When oxygen vacancy with incorporated nitrogen near the interface between amorphous SiO₂ and the amorphous InGaZnO₄ beneath it (0.3 Å into the amorphous SiO2 from interface 1) is calculated with TASK (remark: one site in one model; includes a wider rearrangement of the stack; the same calculation in HSE06 missed its lab check), the ε(+3/+1) − E_VBM, a-InGaZnO₄ is 1.04 eV and the ε(+1/-1) − E_VBM, a-InGaZnO₄ is 0.96 eV.